Calculated properties

B11 TiAg [P4/nmm], W substituting for Ti, 1 in 16; SCAN (remark: doubtful: it includes the strain energy of another functional's geometry); substitutional energy: 1.3 eV
wurtz-stannite Cu$_2$CdSiS$_4$, Ta$_{\mathrm{Cu}}$ center, 1-in-8 replacement; HSE (remark: doubtful: it includes the strain energy of another functional's geometry); substitutional energy: 4.0 eV
rhombohedral Mg$_2$ScNbO$_6$ [R3, No. 146], Sn$_{\mathrm{Nb}}$ center, 1-in-4 replacement; r²SCAN; substitutional energy: 6.4 eV
rhombohedral beta-CuCNS, Se$_{\mathrm{S}}$ center, 1-in-8 replacement; GGA-PBEsol; substitutional energy: 0.6 eV
In3Ga2As2Sb3 [C2], N substituting for As (next to 4 In), 1 in 6; vdW-DF-cx (remark: doubtful: it includes the strain energy of another functional's geometry); substitutional energy: 1.0 eV
ReO3-type WO$_3$, Ag$_{\mathrm{W}}$ center, 1-in-8 replacement; r²SCAN; substitutional energy: 13.7 eV
A15 Ta$_3$Au [Pm-3n, No. 223], Ir$_{\mathrm{Au}}$ center, 1-in-8 replacement; LDA (remark: doubtful: it includes the strain energy of another functional's geometry); substitutional energy: -1.6 eV
tetragonal Ba$_3$Ir$_4$Ge$_4$ [I-42m, No. 121], Co$_{\mathrm{Ir}}$ center, 1-in-12 replacement; GGA-PBEsol; substitutional energy: 0.6 eV
tetragonal CuGa$_3$As$_2$Te$_2$ [P-4m2, No. 115], S$_{\mathrm{As}}$ center, 1-in-8 replacement; r²SCAN (remark: doubtful); substitutional energy: 0.5 eV
hexagonal Ti$_4$AuZnC$_2$ [P-6m2, No. 187], Sn$_{\mathrm{Zn}}$ center, 1-in-4 replacement; r2SCAN+SOC; substitutional energy: -1.3 eV
rhombohedral InGa$_3$P$_3$As [R3m, No. 160], Si$_{\mathrm{As}}$ center, 1-in-4 replacement; rev-vdW-DF2 (remark: doubtful: it includes the strain energy of another functional's geometry); substitutional energy: 1.0 eV
Ca3SiO [Imma], H substituting for O, 1 in 6; GGA-PBEsol; substitutional energy: 6.0 eV
SrN6 [Fddd], O substituting for N (3-fold site), 1 in 36; PBEsol+D3(BJ) (remark: doubtful: it includes the strain energy of another functional's geometry); substitutional energy: -0.5 eV
monoclinic GaAl$_2$Te$_3$ [C2/m, No. 12], Si$_{\mathrm{Al}}$ center (next to 1 Al and 3 Te), 1-in-12 replacement; rVV10 (remark: doubtful); substitutional energy: 1.6 eV
tetragonal Cu$_2$ZnSnSe$_4$ [I-42m, No. 121], Ag$_{\mathrm{Cu}}$ center, 1-in-8 replacement; GGA-PBEsol; substitutional energy: 0.3 eV
tetragonal BaMg$_6$Sn$_2$ [P4/mmm, No. 123], Li$_{\mathrm{Mg}}$ center (14-fold site), 1-in-24 replacement; rev-vdW-DF2 (remark: doubtful: it includes the strain energy of another functional's geometry); substitutional energy: -0.3 eV